Calculated properties

Calculations on MoB<sub>3</sub>As<sub>5</sub> (space group P3m1) with r²SCAN yield a formation energy from the elements of -0.12 eV atom⁻¹.